Calculated properties

Compound  Symmetry  Theory  Average DOS within approximately ±0.4 eV of the Fermi level [states/eV per atom]
Ni₈InSn₂ intermetallic  Immm, orthorhombic  HSE06  0.531